Computed values

Ta4WSe10, bismuth-for-tantalum substitution (BiTa) (site 4 of 4) in a sheet, 1 in 8; vdW-DF2 (remark: doubtful: it includes the strain energy of another functional's geometry); substitutional energy: 2.51 eV
CuInTe2 in I-42d, Zn substituting for Cu, 1 in 8; PBEsol; substitutional energy: 0.15 eV
K2HSBr in P21/m, #11, (010) facet, 12.0 Å film; r²SCAN; VBM depth below vacuum: 5.01 eV
MgZr3Rh4 in R-3m, #166, (11-20) facet, 9.1 Å film; r²SCAN; mean NN distance: 2.683 Å; film thickness t from the outermost nuclear positions: 7.289 Å; shortest nearest-neighbor distance: 2.586 Å
In3AlN2As2 in Cm, #8; r2SCAN+rVV10; density of electronic states g(E) within roughly 0.2 eV on either side of the Fermi level: 0.120 states/eV per atom
BaPt2Cu3 in P6/mmm; PBEsol; K_0: 118 GPa
In3Ga2P2Sb3 in C2, #5, neutral phosphorus-on-antimony antisite (PSb) (site 1 of 2), 30-atom cell, from the pure elements; r²SCAN; defect formation energy: -0.15 eV
Mg2Pd2Ga3 in C2/m, #12, (001) facet, 6.2 Å film; r²SCAN; mean NN distance: 2.591 Å; film thickness t from the outermost nuclear positions: 5.268 Å; shortest nearest-neighbor distance: 2.546 Å
NiAs-type PtSn in P63/mmc, #194, manganese-for-platinum substitution (MnPt), 12.5% Mn; r2SCAN+rVV10; density of electronic states g(E) within roughly 0.4 eV on either side of the Fermi level: 0.392 states/eV per atom; spin polarisation near the Fermi level: -7.13 %; net spin magnetisation per cell: 3.508 Bohr magnetons; maximum spin magnetic moment on a single atom: 3.766 Bohr magnetons
WMo3S4Se2Te2 in P3m1, #156, neutral selenium-on-sulfur antisite (SeS) (site 1 of 4), 36-atom cell; B1WC; theoretical widest band gap in the vicinity of the Fermi level: 0.300 eV; theoretical electronic gap between occupied and empty levels: 0.300 eV
Lu2Si2O7 in C2/m, Hf substituting for Lu, 1 in 6; PBEsol; net spin magnetisation per cell: 0.926 Bohr magnetons
Au4Sn in I4/m, #87; PBEsol; lattice constant a: 6.599 Å; c: 4.154 Å; theoretical density: 16.64 g/cm3; mean NN distance: 2.917 Å; average bond length from Au to its 12 closest atoms: 2.945 Å
B20 PtAl, ruthenium-for-platinum substitution (RuPt), 1 in 16; AM05 (remark: doubtful: it includes the strain energy of another functional's geometry); substitutional energy: 1.43 eV
Ag5In in R3m, #160; PBEsol (remark: doubtful); density of electronic states g(E) within roughly 0.4 eV on either side of the Fermi level: 0.245 states/eV per atom
SrPb2Te3 in P-3m1, #164, (11-20) facet, 9.2 Å film; r²SCAN; surface energy per unit area: 0.37 J m⁻²
Pb6SnSe4Te3 in Cm, #8; HSE06; theoretical widest band gap in the vicinity of the Fermi level: 0.744 eV; theoretical electronic gap between occupied and empty levels: 0.744 eV
Sc5Si2Sb in Fmmm, #69, titanium-for-scandium substitution (TiSc) (9-fold site), 1 in 20; PBEsol; substitutional energy: 0.37 eV
InAlO3 in R3c, (11-20) surface, 5.1 Å film; HISS; VBM depth below vacuum: 7.89 eV
NaBa3TaO6 in R-3c, Ge substituting for Ta, 1 in 4; r²SCAN; substitutional energy: 7.19 eV
CrWOs6 in P-3m1, #164; PBEsol; V/N: 13.8 Å³/atom
Sc9ZrAl2 in P4/mmm, #123, tin-for-aluminum substitution (SnAl), 1 in 4; r2SCAN+SOC; density of electronic states g(E) within roughly 0.4 eV on either side of the Fermi level: 1.275 states/eV per atom
TaPt4 in I4/m, #87, (001) facet, 11.7 Å film; PBEsol; work function Φ: 5.15 eV
La3NPBi in P21/m, #11, neutral vacancy on the phosphorus sublattice (VP), 24-atom cell, from the pure elements; PBEsol; defect formation energy: 3.58 eV
Pt6Ir4AlCo in Amm2, #38; N12 (remark: not the ground state); V/N: 14.3 Å³/atom